DFT results

[r2SCAN+rVV10] a-B-Si-Y-O (cation ratio B:Si:Y = 58:24:18) (remark: a learned potential made the glass): ⟨Z*⟩ of B = 2.27 e, ⟨Z*⟩ of O = -1.71 e, ⟨Z*⟩ of Si = 3.30 e, ⟨Z*⟩ of Y = 3.65 e
[r2SCAN+rVV10] a-Zr-Zn-O (cation ratio Zr:Zn = 63:37) (remark: a learned potential made the glass): ⟨Z*⟩ of O = -2.48 e, ⟨Z*⟩ of Zn = 2.23 e, ⟨Z*⟩ of Zr = 5.11 e
[r2SCAN+rVV10] a-Hf22.2Al14.3Sr5.5O31.3N26.7 (remark: a learned potential made the glass): ⟨Z*⟩ of Al = 2.76 e, ⟨Z*⟩ of Hf = 4.48 e, ⟨Z*⟩ of N = -2.90 e, ⟨Z*⟩ of O = -2.39 e, ⟨Z*⟩ of Sr = 2.60 e
[r2SCAN+rVV10] amorphous Ge29Sb18Se53 (remark: a learned potential made the glass): ⟨Z*⟩ of Ge = 2.20 e, ⟨Z*⟩ of Sb = 2.15 e, ⟨Z*⟩ of Se = -1.94 e
[r2SCAN+rVV10] amorphous arsenic-antimony-tellurium (29 at.% As, 20 at.% Sb and 51 at.% Te) (remark: a learned potential made the glass): ⟨Z*⟩ of As = 0.41 e, ⟨Z*⟩ of Sb = 3.12 e, ⟨Z*⟩ of Te = -1.42 e
[r2SCAN+rVV10] a-Si32.1B7.5O30.2N30.2 (remark: a learned potential made the glass; the cells have voids): ⟨Z*⟩ of B = 1.97 e, ⟨Z*⟩ of N = -2.11 e, ⟨Z*⟩ of O = -1.80 e, ⟨Z*⟩ of Si = 3.21 e
[r2SCAN+rVV10] amorphous arsenic-antimony-selenium (23 at.% As, 23 at.% Sb and 54 at.% Se) (remark: a learned potential made the glass): ⟨Z*⟩ of As = 1.14 e, ⟨Z*⟩ of Sb = 2.99 e, ⟨Z*⟩ of Se = -1.74 e
[r2SCAN+rVV10] a-Zr-Ta-La-O (cation ratio Zr:Ta:La = 63:20:17) (remark: a learned potential made the glass): ⟨Z*⟩ of La = 4.38 e, ⟨Z*⟩ of O = -2.53 e, ⟨Z*⟩ of Ta = 5.77 e, ⟨Z*⟩ of Zr = 5.13 e
[r2SCAN+rVV10] a-Al17.6Y13.4Hf10.9O37.8N20.3 (remark: a learned potential made the glass): ⟨Z*⟩ of Al = 2.70 e, ⟨Z*⟩ of Hf = 4.40 e, ⟨Z*⟩ of N = -2.78 e, ⟨Z*⟩ of O = -2.35 e, ⟨Z*⟩ of Y = 3.75 e
[r2SCAN+rVV10] amorphous silicon-nitrogen-oxygen-hydrogen (30 at.% Si, 17 at.% N, 10 at.% O and 43 at.% H, mass density 2.040 g cm⁻³) (remark: a learned potential made the glass): ⟨Z*⟩ of H = -0.41 e, ⟨Z*⟩ of N = -2.30 e, ⟨Z*⟩ of O = -1.93 e, ⟨Z*⟩ of Si = 2.54 e
[r2SCAN+rVV10] amorphous Si72Y28 oxynitride with 60% N (remark: a learned potential made the glass): ⟨Z*⟩ of N = -2.47 e, ⟨Z*⟩ of O = -2.11 e, ⟨Z*⟩ of Si = 3.18 e, ⟨Z*⟩ of Y = 3.68 e
[r2SCAN+rVV10] a-Si28.9Mg13.6O29.9N27.6 (remark: a learned potential made the glass): ⟨Z*⟩ of Mg = 2.07 e, ⟨Z*⟩ of N = -2.24 e, ⟨Z*⟩ of O = -1.93 e, ⟨Z*⟩ of Si = 3.16 e
[r2SCAN+rVV10] a-Al-Nb-Hf-O (cation ratio Al:Nb:Hf = 44:29:27) (remark: a learned potential made the glass): ⟨Z*⟩ of Al = 3.07 e, ⟨Z*⟩ of Hf = 4.93 e, ⟨Z*⟩ of Nb = 5.53 e, ⟨Z*⟩ of O = -2.22 e
[r2SCAN+rVV10] a-Zr-Bi-Ti-O (cation ratio Zr:Bi:Ti = 50:37:13) (remark: a learned potential made the glass): ⟨Z*⟩ of Bi = 4.20 e, ⟨Z*⟩ of O = -2.63 e, ⟨Z*⟩ of Ti = 4.59 e, ⟨Z*⟩ of Zr = 5.25 e
[r2SCAN+rVV10] non-crystalline La–Hf–O–N (28.2 at.% La, 10.4 at.% Hf, 57.7 at.% O and 3.7 at.% N) (remark: a learned potential made the glass): ⟨Z*⟩ of Hf = 4.63 e, ⟨Z*⟩ of La = 4.11 e, ⟨Z*⟩ of N = -3.13 e, ⟨Z*⟩ of O = -2.65 e
[r2SCAN+rVV10] amorphous Al61B39 oxide (remark: a learned potential made the glass): ⟨Z*⟩ of Al = 2.76 e, ⟨Z*⟩ of B = 2.19 e, ⟨Z*⟩ of O = -1.69 e